DFT results

Task: estimate the ωB97X-D3(BJ) result for the gas-phase silylation InCl3 + SiHCl3 → In(SiCl3)Cl2 + HCl.
Answer: newly formed In–Si bond distance in product 1 2.52 Å, first-product Mayer bond order for the newly created In–Si bond 0.89, Hirshfeld charge q(In) in the first product 0.52 e, newly formed H–Cl bond distance in product 2 1.28 Å and Mayer bond order of the new H-Cl bond in the second product 0.99

Q: What does ωB97X-D3(BJ) give for the gas-phase silylation InF3 + SiH4 → In(SiH3)F2 + HF?
A: The newly formed In–Si bond distance in product 1 is 2.51 Å, the first-product Mayer bond order for the newly created In–Si bond is 0.95, the Hirshfeld charge q(In) in the first product is 0.68 e, the newly formed H–F bond distance in product 2 is 0.93 Å and the Mayer bond order of the new H-F bond in the second product is 0.97.

Q: What does ωB97X-D3(BJ) give for the silyl-transfer reaction InCl3 + SiH4 → In(SiH3)Cl2 + HCl in the gas phase?
A: The newly formed In–Si bond distance in product 1 is 2.52 Å, the first-product Mayer bond order for the newly created In–Si bond is 0.94, the Hirshfeld charge q(In) in the first product is 0.52 e, the newly formed H–Cl bond distance in product 2 is 1.28 Å and the Mayer bond order of the new H-Cl bond in the second product is 0.99.